According to a fit to the RPA's screening (on r2SCAN's bands), Ba$_{2}$Sc$_{2}$O$_{5}$ in Pbam has an inverse screening length of 1.39 Å⁻¹.
According to a fit to the RPA's screening (on r2SCAN's bands), KCuZrSe$_{3}$ in Cmcm has an inverse screening length of 1.21 Å⁻¹.
According to a fit to the RPA's screening (on r2SCAN's bands), lutetium pyrogermanate in C2/m has an inverse screening length of 1.42 Å⁻¹.
According to a fit to the RPA's screening (on r2SCAN's bands), B20 RuGe has an inverse screening length of 1.50 Å⁻¹.
At the a fit to the RPA's screening (on r2SCAN's bands) level, YAlSe3 in R3m shows an inverse screening length of 1.21 Å⁻¹.
At the a fit to the RPA's screening (on r2SCAN's bands) level, Ba3In2O5Te in P4/mmm shows an inverse screening length of 1.30 Å⁻¹.
At the a fit to the RPA's screening (on r2SCAN's bands) level, Ag$_{2}$GaAlTe$_{4}$ in I$\bar{4}$ shows an inverse screening length of 1.15 Å⁻¹.
According to a fit to the RPA's screening (on r2SCAN's bands), MgSnSb$_{2}$ in I$\bar{4}$2d has an inverse screening length of 1.08 Å⁻¹.
According to a fit to the RPA's screening (on r2SCAN's bands), ilmenite sodium antimonate in R$\bar{3}$ has an inverse screening length of 1.38 Å⁻¹.
At the a fit to the RPA's screening (on r2SCAN's bands) level, Li2HfO3 in Cmmm shows an inverse screening length of 1.39 Å⁻¹.
According to a fit to the RPA's screening (on r2SCAN's bands), Ag$_{2}$CdSiSeS$_{3}$ in Cm has an inverse screening length of 1.26 Å⁻¹.
At the a fit to the RPA's screening (on r2SCAN's bands) level, Ba$_{2}$S$_{3}$ in C2/c shows an inverse screening length of 1.23 Å⁻¹.